First-principles data

* tetragonal V$_{7}$Pt [I4/mmm]: MEAM (force field) G$_{VRH}$ 62.00 GPa, modulus of elasticity (Hill average) 166.1 GPa, elastic stiffness constant C$_{11}$ 262.3 GPa, elastic stiffness constant C$_{12}$ 124.0 GPa, elastic stiffness constant C$_{13}$ 134.4 GPa, elastic stiffness constant C$_{33}$ 241.6 GPa
* orthorhombic AgCu$_{7}$ [Cmmm]: r2SCAN lattice parameter along the a axis 5.210 Å, unit cell dimension b 10.35 Å, cell parameter along the c axis 3.620 Å
* tetragonal MnPd$_{6}$Ni [P4/mmm]: vdW-DF-cx density of electronic states g(E) within roughly 0.4 eV on either side of the Fermi level 1.337 states/eV per atom, degree of spin polarisation around E$_{F}$ -20.68 %, largest local spin magnetic moment μ$_{spin}$ 3.865 Bohr magnetons
* tetragonal NbRu$_{5}$Si$_{4}$ [P4/mmm]: PET-OMAD-S (machine-learned potential) V/N 12.9 Å³ per atom